Calculated properties

formula  space group  case  observed  theory  remark  CBM depth below vacuum [eV]
(100)-oriented Al₃As₂Sb surface  Imm2, #44  t_film = 8.3 Å  -  PBEsol  doubtful: the k-points may have missed a band edge, or a crossing of bands  4.25
(110)-oriented CdGeP₂ chalcopyrite surface  -  t_film = 4.0 Å  CdGeP2 (chalcopyrite, I-42d): electron affinity 3.98 eV  HSE06@PBE  -  4.16